Simulation summary

Q: What does HSE06 give for a silicon vacancy paired with vanadium on the silicon site in 4H-SiC [P6$_3$mc, hexagonal] (4H polytype, charge -2, spin 1/2, on the hexagonal site of Si and the quasi-cubic site of Si, about C1 symmetry, nucleus: Si with 4 C at 1.83 to 1.91 Å, 1.83 Å from the atom with the most spin, the higher in isotropic coupling's size of 2 such) (remark: the ground state is unsure; the isotropic part lacks core polarization)?
A: The isotropic hyperfine constant a(²⁹Si) is 30.7 MHz and the axial component b of the ²⁹Si hyperfine tensor (A∥ = a + 2b) is 1.07 MHz.

Task: estimate the HSE06 result for the germanium–gold complex ($\mathrm{Ge_{Si}}$–$\mathrm{Au_{Si}}$) in diamond cubic Si [Fd$\bar{3}$m, cubic] (charge 0, spin 3/2, about C3v symmetry, nucleus: Si with 4 Si at 2.34 to 2.36 Å, 3.87 Å from the atom with the most spin, mean of 6 alike) (remark: the ground state is unsure; the isotropic part lacks core polarization).
Answer: isotropic hyperfine constant a(²⁹Si) -3.73 MHz and axial component b of the ²⁹Si hyperfine tensor (A∥ = a + 2b) -1.33 MHz